Simulation summary

According to the filling of voids (a learned potential's choice of filling), 1T-TiSe2 [P-3m1] has a magnesium atoms accommodated per host formula unit of 1.